Computed values

According to DFT-PBEsol, a sulfur atom occupying a selenium lattice site (S_Se) in YSeF (Pnma) (1-in-8 replacement) has a lattice constant a of 11.36 Å, a lattice constant b of 4.037 Å, a lattice constant c of 5.525 Å, a mean distance from the doped site to its 5 nearest neighbours of 2.810 Å and a change in volume per atom of -0.764 %.
At the LAK level, the ordered GeSe0.5Te0.5(010) surface (Cm) (10.1 Å slab) (remark: doubtful: it includes the strain energy of another functional's geometry) shows a surface energy of 0.26 J/m².
At the DFT (r2SCAN) level, YCu2Ga2 (Fmmm) shows a volume of 16.9 Å³ per atom.
According to DFT-PBEsol, a sodium atom occupying a calcium lattice site (Na_Ca) in CaYSe2 (P4/mmm) (1-in-8 replacement) has a substitution energy of 0.92 eV.
According to PET-OMat-S (machine-learned potential), TiMo2NbTe8 (Pmm2) (remark: doubtful: it includes the strain energy of another functional's geometry) has an energy of formation of -0.37 eV per atom.
At the MS-PBEl level, a neutral titanium-on-cobalt antisite (Ti_Co) in Ti2Co (I4/mcm) (24 atoms/cell) shows a density of states within about 0.4 eV of the Fermi level of 1.274 states/eV per atom.
According to HSE06+D3(BJ), neutral interstitial hydrogen (H_i) in CoC4N2H8O4 (C2/m) (38 atoms/cell) has a calculated gap between filled and empty levels of 0.526 eV, a net spin moment of the cell of 5 μB and a largest spin moment on one atom of 2.686 μB.
At the HSEsol level, the ScAuSn(10-10) surface (P63mc) (15.7 Å slab) (remark: doubtful: it includes the strain energy of another functional's geometry) shows a surface energy of 1.60 J/m².
At the optB88-vdW level, FePd6Zn5 (C2/m) shows a net moment of 0.28 μB per atom.
According to hybrid DFT (HSE06), a neutral phosphorus-site vacancy (V_P) (site 4 of 8) in InGa6AlP8 (P1) (32-atom host supercell, chemical potentials taken from the elemental phases) (remark: doubtful: it includes the strain energy of another functional's geometry) has a defect formation energy of 2.63 eV.
According to DFT (r2SCAN), a neutral arsenic-on-gallium antisite (As_Ga) (site 1 of 4) in In3Ga4AsSb6 (P1) (28-atom host supercell, chemical potentials taken from the elemental phases) has a defect formation energy of 1.54 eV.
At the DFT (LDA) level, an ultrathin sheet of TaGeTe4 shows a density of states within about 0.4 eV of the Fermi level of 0.388 states/eV per atom.
At the hybrid DFT (HSE06) level, a (100)-oriented slab of TiPt8 (ca. 8 Å thick, outermost platinum exchanged for rhodium) shows a work function of 4.18 eV.
At the DFT (r2SCAN) level, a neutral N interstitial in Zr2Ta4C5Si (Pm) (24-atom cell) shows a density of states within about 0.4 eV of the Fermi level of 0.302 states/eV per atom.
According to hybrid DFT (HSE06), the KSrBr3(110) surface (Cmcm) (12.6 Å slab) has a calculated smallest direct gap of 5.027 eV.
According to rVV10, HfZrSe3Te (C2/m) has an energy of formation of -1.16 eV per atom.
According to optPBE-vdW, a phosphorus atom occupying a nitrogen lattice site (P_N) (next to 4 Ti and 2 W) in Ti2W2N3 (I4/mmm) (1-in-15 replacement) (remark: doubtful: it includes the strain energy of another functional's geometry) has a substitution energy of 4.15 eV.
At the HSE12s level, Sr10Bi4O3 (I4/mmm) shows a density of states within about 0.4 eV of the Fermi level of 0.377 states/eV per atom.
According to DFT (r2SCAN), a gallium atom occupying a tin lattice site (Ga_Sn) in cubic inverse perovskite Ba3SnN (1-in-8 replacement) has a density of states within about 0.4 eV of the Fermi level of 1.142 states/eV per atom.
According to DFT (r2SCAN), the Mg2Rh6C(111) surface (Fm-3m) (9.0 Å slab) has a density of states within about 0.2 eV of the Fermi level of 0.686 states/eV per atom.
According to r2SCAN+SOC, W substituting for Nb in NbAsTe (C2/m) (1 in 10) has a density of states within about 0.4 eV of the Fermi level of 0.590 states/eV per atom.
At the TPSS level, Pb2TiSnO6 (I4mm) shows a hole mass (harmonic mean over directions) of 0.618 m_e.
At the DFT (r2SCAN) level, the IrRhGe4(110) surface (I41/amd) (6.2 Å slab) shows a calculated band gap of 0.00 eV.
According to optB86b-vdW, GaAl2PSb2 (Imm2) has a mean electron mass of 0.18 electron masses.